HSE06 hybrid DFT gives Cs2S2Se (#36) a hole effective mass mh* harmonically averaged over directions of 3.703 m0.
r2SCAN meta-GGA predicts that C2GeSi2Sn (#156) (+1.8% shear strain between [1-100] and [11-20]) has a room-temperature resistivity of 47.6 uOhm cm.
DFT (PBEsol) gives Cu4Ti3 (#139) (+1% uniaxial strain along [001]) a softest optical mode frequency at q = 0 (negative if unstable) of 115.7 cm⁻¹.
HSE06 hybrid DFT gives TiVW (#129) a cell volume per atom of 15.3 Å³ per atom.
PET-OMat-S (machine-learned potential) predicts that N6Nb3Ti2Zr (#123) has a bulk modulus of 259 GPa.
PET-MAD-S 1.6 (machine-learned potential) gives hexagonal diamond silicon (#194) (+0.5% uniaxial strain along [0001]) a softest optical mode frequency at q = 0 (negative if unstable) of 120.6 cm⁻¹, a directionally averaged lattice thermal conductivity κL at room temperature of 129.8 W/(m·K), a κL perpendicular to c at room temperature of 129.9 W/(m·K), a κL,c(300 K) of 129.7 W/(m·K) and a direction-averaged lattice contribution to the thermal conductivity at room temperature with every element isotopically pure of 139.4 W/(m·K). In the lab, unstrained Si (diamond, Fd-3m) shows a thermal conductivity of 148 W/(m K) and a thermal conductivity of 1.5 W/(cm K), or 150 W/(m K).
rVV10 gives S2Se4SnTi2 (#156) a calculated E_gap of 0.00 eV.
PET-OMat-S (machine-learned potential) gives BiCo2SbZr2 (#115) (1 + 1 superlattice) a cell volume per atom of 19.5 Å³ per atom.
optB88-vdW gives Ba2CaSb2Sc (#115) (remark: without LO-TO splitting) a highest-frequency Γ mode without LO–TO splitting of 198 cm⁻¹.
GW (G0W0 from r2SCAN) gives weberite-type La3TaO7 (Cmcm) a calculated E_gap of 5.39 eV. Experimentally, La3TaO7 (Cmcm) has a band gap of 4.6 eV (orthorhombic weberite).
r2SCAN meta-GGA predicts that BN4SbSi (#146) has a hole effective mass mh* harmonically averaged over directions of 1.547 m0.
PET-MAD-S 1.6 (machine-learned potential) gives I6In2LaRb (#146) a polycrystalline shear modulus in the Voigt-Reuss-Hill approximation of 2.00 GPa, an aggregate Young's modulus Y (VRH) of 5.62 GPa, an elastic tensor component C11 of 13.10 GPa, an elastic tensor component C12 of 11.07 GPa, an elastic tensor component C13 of 7.77 GPa and an elastic tensor component C33 of 10.25 GPa.
r2SCAN meta-GGA gives HfZr2TiO8 (Cmm2) a calculated E_gap of 3.01 eV.
PET-MAD-S 1.6 (machine-learned potential) gives NbSbSi (#129) a bulk modulus of 124 GPa.
GAM predicts that AgCs4O2RbTe (#123) has a cell volume per atom of 41.6 Å³ per atom.
MS2 gives Nb2Zn (#139) a heat of formation of 0.02 eV atom⁻¹.
r2SCAN+rVV10 gives CdSeSnTe (#26) a heat of formation of -0.41 eV atom⁻¹.
PET-OMAD-S (machine-learned potential) predicts that Li2HgI4 (P-42m) has a cell volume per atom of 35.1 Å³ per atom.
DFT-LDA gives Co4GeSi3Y4 (#107) (remark: doubtful: it includes the strain energy of another functional's geometry) a heat of formation of -0.81 eV atom⁻¹.
HSE06 hybrid DFT predicts that HfPd2Zr (#47) (on the lattice of HfZrAu2) has a calculated E_gap of 0.00 eV.
r2SCAN meta-GGA gives La4Na2OS11Ta2 (#1) a first-shell La bond distance (max.) of 3.294 angstrom.
r2SCAN meta-GGA gives Sc4SnO8 (C2/m) a crystal density of 4.299 g/cm³, an average nearest-neighbor distance of 2.038 angstrom, a length of lattice vector a of 11.90 angstrom, a unit cell dimension b of 3.173 angstrom, a lattice parameter c of 10.34 angstrom and a lattice parameter β (conventional cell) of 122.4 deg.
M08-HX predicts that F8SrY2 (#12) has a calculated E_gap of 12.27 eV.
MS1 gives CuNiRu2 (#99) a cell volume per atom of 12.3 Å³ per atom.